Calculated properties

alpha-quartz silica
functional: PET-OMAD-S (machine-learned potential)
Hill shear modulus: 40.75 GPa
modulus of elasticity (Hill average): 87.52 GPa
elastic tensor component C11: 79.84 GPa
elastic tensor component C12: 6.89 GPa
elastic tensor component C13: 10.95 GPa
elastic tensor component C33: 92.08 GPa
lab value: shear modulus = 45 GPa (quartz, isotropic polycrystalline average), Young's modulus = 75.8 GPa (quartz, single crystal, whisker, 2-10 micron), C11 = 87 GPa (α quartz, single crystal), C12 = 7 GPa (quartz, single crystal, 293 K), C13 = 11.9 GPa (quartz, single crystal, 293 K), C33 = 105.75 GPa (α-quartz, single crystal, 293 K, ultrasonic)